Calculated properties

| Formula | Symmetry | System | Theory | Remark | Result |
|---|---|---|---|---|---|
| H2O2-mediated cleavage of the Ti–N bond in aqueous solution (O–O bond preserved, oxidised titanium nitride surface modelled as a Ti(OH)3-NH2 cluster) | - | 3 additional explicit water molecules, 1 M etchant, pathway in which the metal first binds the incoming group | LC-ωPBE-D3(BJ)/SMD//B3LYP-D4 | this method missed its lab check; the metal has fewer neighbors than in many solids, so may react far more easily than its film; the metal may hold too few waters; ωB97M-V's barriers on metals are below measured ones | Gibbs energy barrier at 25 °C (largest rise from the reactants or any minimum reached first) 45.2 kJ/mol; log10 of the Eyring rate per bond in s⁻¹ (25 °C, 1 mol/L of etchant) 4.9 |
| bare InAs(110) | - | etch step *In + *AsH2 + HF(g) → *In-F + AsH3(g) (HF turning AsH2 into AsH3; once the site has reacted with 2 HF), 1.57 nm² cell | r2SCAN+rVV10 | the saddle covers only a later part of the step | In-F distance at the transition state (a bond that the reaction forms) 2.10 Å; As-H distance at the transition state (a bond that the reaction forms) 1.64 Å; F-H distance at the transition state (a bond that the reaction breaks) 1.31 Å; As-In distance at the transition state (a bond that the reaction breaks, shorter of two) 2.66 Å; As-In distance at the transition state (a bond that the reaction breaks, longer of two) 4.60 Å; lower bound on the transition state's imaginary frequency 243 cm-1 |
| MoCl5 on GaN(0001), top Ga atoms three-quarters OH-terminated and one-quarter H2O-terminated | - | coverage 0.95 per nm², reacted: split into MoOCl4 (with O from the surface, unbound) and Cl (on Ga), 1 Mo-Cl bond opened | r2SCAN+rVV10 | not checked against measurements; the slab has an unscreened polarization field; the surface is metastable, as it has a lower form; other products may be lower | reactive adsorption energy from the gas (negative if exothermic) -2.38 eV |
| parallel bilayer of CdI2-type ZnCl2 on HfS2 sliding from AbC AbC to AbC BcA stacking | - | stacking written from the bottom layer up, anion sites capitalized, lattice mismatch fully accommodated by strain | r2SCAN+rVV10 | not checked against measurements | sliding barrier (out of AbC AbC stacking) 14.88 meV per unit cell; sliding barrier per area (out of AbC AbC stacking) 1.334 meV/Å²; sliding barrier (out of AbC BcA stacking) 7.77 meV per unit cell |
| the gas-phase protolysis PtF6 + HN(CH3)2 → Pt(N(CH3)2)F5 + HF | - | - | PW6B95-D3(BJ)//ωB97X-D3(BJ) | the same calculation in ωB97M-V missed its lab check on activation energies; spin-contaminated; strong spin-orbit coupling is left out | activation enthalpy at 298 K (from separated reactants, singlet path) -117.2 kJ/mol |
| t-Hf0.25Zr0.75O2:Ca (P42/nmc) with 3.12% Ca on the cation sublattice and 1.56% charge-compensating V_O on the O sublattice | - | unstressed, disorder represented by a single Zr24Hf7CaO63 quasirandom cell | r2SCAN+rVV10 | this method missed its lab check | energy relative to the polar Pca21 phase 24.0 meV per formula unit |
| layered hexagonal (held flat) GaN with Lu on 33.3% of the cation sites | - | clamped to the wurtzite phase's (0001) plane at +2% biaxial strain, one quasi-random Ga32Lu16N48 cell | DFT (LDA) | not checked against measurements | lattice constant a 3.394 Å; lattice constant c 4.773 Å |
| H2O2/NH3(aq) oxidation of SiH3-H (Si-H bond) | - | 3 extra explicit H2O, preassociated etchant at 1 mol/L, multistep oxidation | DLPNO-CCSD(T)/CBS//B3LYP-D4 plus ωB97M-V/SMD solvation | this method missed its lab check | Gibbs energy barrier at 25 °C (largest rise from the reactants or any minimum reached first) 105.8 kJ/mol; log10 of the Eyring rate per bond in s⁻¹ (25 °C, 1 mol/L of preassociated etchant) -5.7 |
| gaseous CuCl(thf) | - | name: chloro(tetrahydrofuran)copper | CCSD(T)//ωB97X-D3(BJ) | not checked against measurements | adiabatic ionization energy 8.69 eV; adiabatic electron affinity (the anion is in loosely held pieces) 0.04 eV; anion vertical detachment energy (the anion is in loosely held pieces) 1.72 eV |
| InN (P63mc) with S on 2.78% of the N sites (8.9×10²⁰ cm⁻³) | - | periodic array of neutral dopants, at the undoped r2SCAN lattice, no spin-orbit coupling | TASK on r2SCAN geometries | not checked against measurements | Fermi level above the conduction band edge (undoped host with as many electrons in jellium) 1.546 eV |
| pristine (0001) facet of Ti | - | ordered monolayer of the thiol C6H6S (R-SH → RS* + ½ H2, R = phenyl), grafting density 3.37 molecules/nm², 1 per simulation cell | optB88-vdW on rev-vdW-DF2 geometries | this kind of calculation missed its lab check; r2SCAN+rVV10's magnetism here may be an artefact; such changes were mostly too negative; noisy by about 0.05 eV; a ring has leant over, and binds through its carbons; without spin, though the layer may be magnetic | change in work function on coating -0.97 eV |
| IrO2 | P42/mnm | Ag on Ir's site | optB86b-vdW on r2SCAN geometries | not checked against measurements | solution energy (against bulk Ag and bulk Ir) 2.71 eV |
| alpha-Al2O3 | R-3c | Ta on Al's site, charge 0, spin 1, about C3 symmetry, nucleus: Al with 6 O at 1.81 to 1.99 Å, 3.25 Å from the atom with the most spin, mean of 3 alike | PBEsol on HSE06 geometries | - | quadrupole coupling eQVzz/h of ²⁷Al -3.43 MHz; net spin on the atom (in its Voronoi cell) 0.008 electrons |
| the gas-phase protolysis HfH3I + H2 → HfH4 + HI | - | - | r2SCAN-D4//ωB97X-D3(BJ) | the same calculation in ωB97M-V missed its lab check on transition metals' reaction enthalpies | reaction enthalpy at 298 K 198.5 kJ/mol |
| an extra Bi atom in hydrogenated amorphous silicon nitride (SiN:H) with 20% H | - | charge 0, mean over cells' lowest sites | PBEsol on r2SCAN geometries | not checked against measurements; the glass is a bond-switching model; this method may prefer other sites | solution energy (against bulk Bi) 2.15 eV; solution energy (against a free Bi atom) -0.75 eV |
| polar orthorhombic (Pca21) ZrO2 with Ti on 12.5% of the cation sites | - | clamped to the polar phase's (111) plane at 0% biaxial strain, in its own lowest orientation, one quasi-random Zr28Ti4O64 cell | DFT (r2SCAN) | not checked against measurements | shortest edge of the pseudocubic cell 5.018 Å; middle edge of the pseudocubic cell 5.070 Å; longest edge of the pseudocubic cell 5.303 Å |
| reaction RhCl(CO)2* → Rh(CO)2* + Cl* on Si-terminated MnP-type RhSi(011) (axes b < a < c) precovered with 3.8 N(CH3)2 per nm² | - | supercell area of 1.58 nm² | harmonic transition-state theory on RPBE//rev-vdW-DF2 | the saddle has no imaginary mode on a rigid slab; may be too fast, as any rise to the separated fragments isn't counted | log10 of the forward rate constant in s⁻¹ (200 °C) 11.0; log10 of the forward rate constant in s⁻¹ (300 °C) 11.4; log10 of the forward rate constant in s⁻¹ (400 °C) 11.6; log10 of the reaction probability per collision from the gas (300 °C, if the layer doesn't block it) -1.0 |
| monoclinic HfO2 | P21/c | Ce on Hf's site | DD-RSH-CAM | a further charge may be stable; not checked against measurements | highest stable charge 0.00 e; lowest stable charge -1 e |
| gaseous [CuBr]2 | - | name: copper monobromide dimer | binary-encounter-Bethe (BEB) theory on G0W0 levels//ωB97X-D3(BJ) | not checked against measurements | electron-impact ionization rate coefficient (Maxwellian electrons, kT = 2 eV) 4.4e-16 m³/s; electron-impact ionization rate coefficient (Maxwellian electrons, kT = 3 eV) 3.3e-15 m³/s; electron-impact ionization rate coefficient (Maxwellian electrons, kT = 5 eV) 1.9e-14 m³/s; electron-impact ionization rate coefficient (Maxwellian electrons, kT = 10 eV) 9.3e-14 m³/s |
| InN:Si (P6_3mc, N_Si = 4.5×10²⁰ cm⁻³, substitutional on 1.39% of the In sublattice) | - | periodically repeated neutral dopants, lattice constants fixed at the undoped r2SCAN values, no SOC | DFT (r2SCAN) | not checked against measurements | Fermi level above the conduction band edge (undoped host with as many electrons in jellium) 1.255 eV |
| clean (100) surface of MgO | - | Al atom (bonded to O and 2 C, and to O of the surface) of intact adsorbed AlMe2(OiPr), surface coverage 0.71 nm⁻² | PBEsol ΔSCF on r2SCAN+rVV10 geometries | its lab check passed, but had no case like this; its calibration, in a metal, may not carry over | core-level Al 2p3/2 binding energy (from the vacuum level of the adsorbate-free surface, calibrated to one measured line) 77.19 eV |
| surface reaction H2(ad) → 2 H(ad) on Mo(110) with coadsorbed PF3 (3.6 nm⁻²) | - | supercell area of 1.12 nm² | RPBE//rev-vdW-DF2 | it may split as it lands | activation barrier from the adsorbed reactant 0.45 eV |
| bare AlN(10-10) | - | W atom (bonded to 6 C) of intact adsorbed W(CO)6, coverage 1.08 per nm² | HSE06 ΔSCF on r2SCAN+rVV10 geometries | its lab check passed, but had no case like this; its calibration, in a metal, may not carry over; at best metastable, as a reacted form is lower; a bond of the surface opens; less sure for a transition metal in a compound | core-level W 4f7/2 binding energy (from the vacuum level of the adsorbate-free surface, calibrated to one measured line) 35.32 eV |
| reaction Hf(MeCp)2(NH)* + H* → Hf(MeCp)(NH)* + MeCpH* on Hf/N-terminated HfN(100) | - | MeCpH: 1-methylcyclopentadiene | rev-vdW-DF2 | this method missed its lab check; an adsorbate's ring lies on the surface, and has nearly left its metal; the barrier may be far too high, as the path may not begin at the reactant's lowest pose; only an estimate, as no saddle converged | activation barrier from the separately adsorbed reactants 1.55 eV |
| reaction Rh(cod)(Cp)* + O* → Rh(cyclo[CH2CH2CHCHCH2CHCHCH])(Cp)* + OH* on Rh(211) precovered with 7.9 O per nm² | - | 1.78 nm² cell, cod: 1,5-cyclooctadiene | RPBE//rev-vdW-DF2 | the barrier may be too high, as the path starts above the reactants' lowest state; the layer rearranges into a higher form than its reference, and a lower one may exist; the clean surface's cell may differ in width; it binds differently on the clean surface; the top lies below the separated reactants or products | energy of the transition state less that on the clean surface, both relative to the gas 0.94 eV |
| diamond cubic Si | Fd-3m, cubic | substitutional sulfur, charge +1, spin 1/2, about Td symmetry, nucleus: Si with 4 Si at 2.36 Å, 6.59 Å from the atom with the most spin, mean of 12 alike | hybrid DFT (HSE06) | the isotropic part lacks core polarization | principal ²⁹Si hyperfine value (smallest in size) -3.10 MHz; principal ²⁹Si hyperfine value (middle in size) -3.12 MHz; principal ²⁹Si hyperfine value (largest in size) -3.12 MHz |
| gas-phase abstraction Ir(cod)Cp + OH → Ir(cyclo[CH2CH2CHCHCH2CHCHCH])Cp + H2O | - | cod: 1,5-cyclooctadiene | ωB97X-D3(BJ) | - | activation entropy at 298 K and 1 bar (from separated reactants, doublet path) -143.6 J/(mol K); zero-point contribution to the activation enthalpy (from separated reactants, doublet path) -1.5 kJ/mol |
| fluorinated monoclinic HfO2(-111), with 18.3 F per nm² | - | reaction Hf(tfac)3* + F* → Hf vacancy + HfF(tfac)3(g) (tfac = trifluoroacetylacetonate) at a top Hf atom (originally bonded to 6 F; already out on the surface, 6.3 Å from its lattice site), in a rebuilt form of the surface, 1.31 nm² cell | HSE06-D3(BJ)//r2SCAN+rVV10 | not checked against measurements; a state may be metastable; crowded by its periodic images; the surface has many rebuilt forms, and lower ones may exist; the surface is metastable, as it has a lower form | desorption energy of the etch product 3.18 eV |
| a-ZrO2/a-Al2O3 stack | - | O atom (bonded to 3 Zr at 2.00 to 2.14 Å; 2.8 Å from the defect's centre; 4.2 Å into the amorphous ZrO2 from the interface) at an O vacancy (charge 0; 5.6 Å into the amorphous ZrO2 from the interface) in a stack | HSE06 ΔSCF | atoms' shifts narrowly missed their lab check; one small model of the interface | core-level O 1s binding-energy shift (relative to the mean line inside the amorphous ZrO2 without the defect) -0.40 eV |
| Ru replacing W at the (211) twin in C11b-structured WSi2 | - | replacing the least crowded tungsten atom, one solute atom for every 0.85 nm² | DFT (r2SCAN) | not checked against measurements | segregation energy from a substitutional site in bulk WSi2 (negative if bound) -0.36 eV |
| baddeleyite (ZrO2) | - | magnesium on the zirconium site adjacent to carbon on the oxygen site, defect charge +1, S = 1/2, O position (3 × Zr, d_avg = 2.09 Å), ~C1 point symmetry | hybrid DFT (HSE06) | this charge is never the stable one | net spin on all the C atoms 0.54 electrons; net spin on all the Mg atoms 0.08 electrons; net spin on all the O atoms 0.25 electrons; net spin on all the Zr atoms 0.14 electrons |
| Si2N2O | - | N primary knock-on atom (PKA), sinoite structure, c < b < a, PKA bonded to 3 Si, 200-atom supercell, 0 K, recoil along [-0.17 1 -0.64], 54° from the direction to a bonded neighbor, impact parameter 1.4 Å with the Si atom 1.0 Å ahead, single trajectory, PKA energy 17.2 eV | r2SCAN molecular dynamics | - | potential energy over the perfect crystal's (at 27.66 fs) 11.94 eV; potential energy over the perfect crystal's (at 39.22 fs) 13.57 eV; potential energy over the perfect crystal's (at 58.4 fs) 14.31 eV; potential energy over the perfect crystal's (at 86.47 fs) 13.67 eV; potential energy over the perfect crystal's (at 132.08 fs) 12.81 eV; potential energy over the perfect crystal's (at 195.24 fs) 12.04 eV |